Simulation summary

monoclinic PuSeS (space group P2₁/c, monoclinic) by DFT (r2SCAN) => E_form -1.76 eV per atom
tetragonal V-Ga-Al compound V₄GaAl₄ (space group I4/mmm, tetragonal) by DFT (r2SCAN) => logarithmic volume derivative of the magnetic moment 2.37, K 110 GPa